Simulation summary

formula	system	method	remark	result
SiO2(101) surface in the α-cristobalite phase with a silanol number of 4.9 OH/nm² (single silanols)	etch step (*O)3Si(OCH3) + HCl(g) → (*O)3SiCl + CH3OH(g) (HCl replacing OCH3), periodic slab with a lateral area of 1.63 nm²	HSE06-D3(BJ)//r2SCAN+rVV10 with a ωB97M-V cluster correction	not checked against measurements	reactant adsorption energy (negative if bound) -0.40 eV; reaction energy from separated reactants to separated products 0.23 eV; ΔE (separated reactants → adsorbed products) -0.05 eV; energy required to desorb the volatile reaction product 0.28 eV
otherwise hydrogen-terminated Si(001) 2x1 surface with rebonded SB-type steps	reaction SiH4(g) → SiH3* + H* (dissociative adsorption) at the two atoms of the upper terrace's last dimer (bare Si and bare Si), 4.73 nm² slab cell	rev-vdW-DF2//r2SCAN+rVV10	not checked against measurements	adsorption energy before reaction (negative if bound) -0.24 eV; ΔE_rxn from the separated reactants to the product -2.07 eV